{"compound": "SrHg3Ga", "space_group": "I4mm", "method": "PBEsol", "ΔE_f [eV atom⁻¹]": -0.4}
{"compound": "tetragonal nickel platinum germanide NiPt2Ge2", "space_group": "P4/mbm", "system": "pressurized to 5 GPa", "method": "r²SCAN", "volume per atom [A^3/atom]": 15}
{"compound": "orthorhombic intermetallic BaSrAu2Sn", "space_group": "Imm2", "system": "ordered, space group Imm2, 47% unlike pairs", "method": "r²SCAN", "volume per atom [A^3/atom]": 29}
{"compound": "cubic titanium lead oxide Ti3PbO", "space_group": "Pm-3m", "system": "fixed Ti3SnO cell", "method": "PBEsol", "mean NN distance [angstrom]": 2.251, "average nearest-neighbor distance at the 12-coordinate Pb site [angstrom]": 2.939}